First-principles data

compound & system & functional & remark & Ga 2p core-level shift (CLS) from the mean Ga binding energy in the pristine film [eV] \\
\hline
a-InGaZnO4 at a low density of 5.53 g/cm³ & Ga atom (neighbours O at 1.84, 1.86 and 1.89 Å; H at 1.65 Å; nearest metal Zn at 2.86 Å; 1.65 Å from the defect) at an O vacancy holding two H (charge 0; as two H on metals; the missing O was bonded to 1 In and 2 Ga; nearest metals Ga at 1.6 Å, In at 2.2 Å, Ga at 2.5 Å, Zn at 2.9 Å and Ga at 3.6 Å) & HSE06 ΔSCF on r2SCAN geometries & not checked against measurements; a learned potential made the glass & -0.03 \\